Simulation summary

Within LDA, TiO2:La (rutile, 2 La_Ti + 1 V_O in 8 f.u.) (coherent epitaxial (110) film on SnO2, most stable of the arrangements tested, P1 structure) (remark: not checked against measurements; the rutile cell is probably only metastable; the rutile cell is partly reconstructed; for one orientation of the dopants; the film keeps a shear from its dopants' order) is found to have an imposed in-plane lattice strain via the basal cell edge (+ = tensile) of -4.77 % and an ε_in-plane imposed through lattice constant c (tensile strain positive) of 5.28 %.